DFT results

With r²SCAN+rVV10, we obtain for Co/Pd(2 ML)/Mo(110) (single adatom, pseudomorphic film) (remark: probably depends on the cell's size; the added element's arrangement is assumed) a ΔE_ex (exchange with a surface atom) of 0.222 eV.
Calculations on a single Co adatom on Al(111) with Ru in a quarter of its top layer with r²SCAN+rVV10 (remark: a lower site may have been missed; the adatom is metastable, as it's lower once it enters or rearranges the surface; functionals disagree on its spin; the added element's arrangement is assumed) yield a ΔE_ex (exchange with a surface atom) of -1.888 eV.
With r²SCAN+rVV10, we obtain for one adsorbed Al atom on a (100)-oriented Cu substrate compressed by 3% along both in-plane directions a ΔE_ex (exchange with a surface atom) of -0.161 eV.
Calculations on a single Co adatom on Ta(110) with Mo in a quarter of its top layer with r²SCAN+rVV10 (remark: functionals disagree on its spin; the added element's arrangement is assumed) yield a ΔE_ex (exchange with a surface atom) of 0.627 eV.
Calculations on an isolated Os adatom on Ru(10-10) with GGA-PBEsol (remark: functionals disagree on its spin) yield a ΔE_ex (exchange with a surface atom) of -0.706 eV.
With RPBE, we obtain for an isolated Pt adatom on Ni(100) a ΔE_ex (exchange with a surface atom) of -0.044 eV.
With r²SCAN+rVV10, we obtain for an isolated Ga adatom on Au(111) a ΔE_ex (exchange with a surface atom) of 0.256 eV.
With r²SCAN+rVV10, we obtain for a single Al adatom on Ag(111) under 3% of biaxial tension a ΔE_ex (exchange with a surface atom) of -0.266 eV.